First-principles data

Calculations on the appearance of Cl⁺ from gaseous SiF2ClI under electron impact (co-products: SiF2I + 2 e⁻) with r2SCAN-D4//ωB97X-D3(BJ) (remark: not checked against measurements) yield a thermodynamic energy threshold E_thr at 0 K of 17.69 eV.

With PBE0-D3(BJ)//ωB97X-D3(BJ), we obtain for the gas-phase ion-pair formation e⁻ + InOI → InI⁺ + O⁻ + e⁻ (remark: not checked against measurements) a thermodynamic energy threshold E_thr at 0 K of 9.55 eV.

Calculations on the gas-phase dissociative electron attachment e⁻ + Si(O)MeCl → Si(O)Me + Cl⁻ with CCSD(T)//ωB97X-D3(BJ) (remark: not checked against measurements) yield a thermodynamic energy threshold E_thr at 0 K of 1.02 eV.

With r2SCAN-D4//ωB97X-D3(BJ), we obtain for the gas-phase dissociative ionization e⁻ + Co(CO)(NO)(PH3) → Co(NO)(PH3)⁺ + CO + 2 e⁻ (remark: not checked against measurements; a ground state's spin is unsure) a thermodynamic energy threshold E_thr at 0 K of 8.70 eV.

With r2SCAN-D4//ωB97X-D3(BJ), we obtain for the gas-phase ion-pair formation e⁻ + GeH2(iBu) → GeH2⁻ + iBu⁺ (rearranged) + e⁻ (remark: not checked against measurements) a thermodynamic energy threshold E_thr at 0 K of 7.25 eV.

With CCSD(T)//ωB97X-D3(BJ), we obtain for the gas-phase ion-pair formation e⁻ + GaMeCl → GaMe⁺ + Cl⁻ + e⁻ (remark: not checked against measurements) a thermodynamic energy threshold E_thr at 0 K of 7.22 eV.

Calculations on dissociative electron attachment to gas-phase N2H4 yielding H⁻ and N2H3 (parent molecule: hydrazine) with r2SCAN-D4//ωB97X-D3(BJ) (remark: not checked against measurements) yield a thermodynamic energy threshold E_thr at 0 K of 2.53 eV.

Calculations on the gas-phase dissociative electron attachment e⁻ + ZrF2(OH) → ZrF2 + OH⁻ with PBE0-D3(BJ)//ωB97X-D3(BJ) (remark: not checked against measurements; a ground state's spin is unsure) yield a thermodynamic energy threshold E_thr at 0 K of 4.02 eV.

With PBE0-D3(BJ)//ωB97X-D3(BJ), we obtain for the gas-phase ion-pair formation e⁻ + SiMe2(tBu) → SiMe(tBu)⁺ + CH3⁻ + e⁻ (remark: not checked against measurements) a thermodynamic energy threshold E_thr at 0 K of 10.10 eV.

Calculations on the electron-attachment-induced fragmentation of vapor-phase ZrCl3(NCO) into ZrCl2(NCO)⁻ and neutral Cl with r2SCAN-D4//ωB97X-D3(BJ) (remark: not checked against measurements; a ground state's spin is unsure) yield a thermodynamic energy threshold E_thr at 0 K of 3.65 eV.

Calculations on the gas-phase dissociative ionization e⁻ + MePO3H2 → CH3PO2OH + H⁺ + 2 e⁻ (parent molecule: methylphosphonic acid) with B2GP-PLYP-D3(BJ)//ωB97X-D3(BJ) (remark: not checked against measurements) yield a thermodynamic energy threshold E_thr at 0 K of 18.36 eV.

With CCSD(T)//ωB97X-D3(BJ), we obtain for the gas-phase ion-pair formation e⁻ + CHF2CN → CHFCN⁺ + F⁻ + e⁻ (parent molecule: difluoroacetonitrile) (remark: not checked against measurements) a thermodynamic energy threshold E_thr at 0 K of 11.05 eV.

With ωB97M-V//ωB97X-D3(BJ), we obtain for the gas-phase ion-pair formation e⁻ + GaH2(OH2) → GaH(OH2)⁺ + H⁻ + e⁻ (remark: not checked against measurements) a thermodynamic energy threshold E_thr at 0 K of 8.35 eV.

With B2GP-PLYP-D3(BJ)//ωB97X-D3(BJ), we obtain for the gas-phase dissociative ionization e⁻ + Cu(acac)(PH3) → Cu(acac) + PH3⁺ + 2 e⁻ (acac: acetylacetonato) (remark: not checked against measurements) a thermodynamic energy threshold E_thr at 0 K of 11.19 eV.

Calculations on the EI fragmentation TaO2(OH) + e⁻ → [OH]⁺ + TaO2 + 2e⁻ (gas phase) with CCSD(T)//ωB97X-D3(BJ) (remark: not checked against measurements) yield a thermodynamic energy threshold E_thr at 0 K of 17.84 eV.

With r2SCAN-D4//ωB97X-D3(BJ), we obtain for the gas-phase dissociative ionization e⁻ + NiCp → Ni + Cp⁺ + 2 e⁻ (remark: not checked against measurements; an electronic state is unsure) a thermodynamic energy threshold E_thr at 0 K of 10.95 eV.